DFT results

PBEsol predicts that FeNi5B4 [C2/m] has a computed band gap of 0.0 eV. TM predicts that a substitutional Mn impurity at the Cr site in rhombohedral CrTaC2 [R-3m, no. 166] (14.3% Mn doping) has a density of states within about 0.4 eV of the Fermi level of 0.434 states/eV per atom, a spin polarisation near the Fermi level of 22.40 %, a net spin moment of the cell of 13.51 μB and a largest spin moment on one atom of 2.306 μB. r2SCAN predicts that a (110) slab of tetragonal Fe2CoPd3 [P4/mmm, no. 123] (3.7 Å thick layer) has a net moment of 1.6 μB per atom. HSE06 predicts that the (100) surface of Zr2Ni2Sn [P42/mnm] (7.0 Å film) (remark: doubtful: it includes the strain energy of another functional's geometry) has a surface energy of 2.0 J/m². r2SCAN predicts that neutral antisite Al on the Ga sublattice (site 2 of 6) in trigonal Ga3AlN3P [P3m1, no. 156] (48-atom host supercell) has a mean outward shift of the defect site's first shell of neighbours of -0.030 Å and a largest shift of a host atom of 0.034 Å. PBEsol predicts that tetragonal MnPt7Ge2 [I4/mmm, no. 139] has a lowest optical phonon at the zone centre (negative if imaginary) of 61.28 cm⁻¹. MS0 gives a neutral vacant Hf site (next to 3 Hf, 1 Mo and 12 V) in monoclinic Hf3V8Mo [Cm, no. 8] (relative to the pure elements, supercell of 36 atoms) (remark: doubtful: it includes the strain energy of another functional's geometry) a defect formation energy of 4.4 eV. rev-vdW-DF2 gives a (100) slab of tetragonal PtIn5 [I4/mcm, no. 140] (7.0 Å thick layer) (remark: doubtful: it includes the strain energy of another functional's geometry) a surface energy of 0.6 J/m². PBEsol+DMFT predicts that hexagonal V3Mo5N8 [P-6m2, no. 187] has a largest lasting moment of a d shell in the paramagnet of 0.348 μB and a largest instantaneous moment of a d shell of 1.774 μB. PBEsol gives orthorhombic ordered Na2.5Li0.5BiO4 [Cmmm, no. 65] (remark: doubtful: it relaxed to a cell whose proportions differ from the given one's by over 8%) a volume of 13 Å³ per atom. HSE12s gives the (0001) surface of Li2NiO2 [P-3m1] (14.8 Å film) a computed band gap of 3.5 eV. LDA predicts that a substitutional Br impurity at the S site in tetragonal AgZn2MnS4 [I-42m, no. 121] (1/16 substitution) has a density of states within about 0.4 eV of the Fermi level of 0.259 states/eV per atom, a spin polarisation near the Fermi level of 99.13 %, a net spin moment of the cell of 17 μB and a largest spin moment on one atom of 3.975 μB. LDA gives In3Bi3Se8 [R-3m] (remark: doubtful: it includes the strain energy of another functional's geometry) an energy of formation of -0.4 eV per atom. GAM gives tetragonal CaMgF4 [I4_1md, no. 109] a bulk modulus of 74 GPa. HSE06 gives a neutral vacant Br site in a sheet of PtSe2Br2 (20-atom host supercell) (remark: doubtful) an electron affinity of 5.8 eV. HSE06 predicts that the (100) surface of Hf8Si [I4/mmm] (18.6 Å film) (remark: doubtful: it includes the strain energy of another functional's geometry) has a surface energy of 2.0 J/m².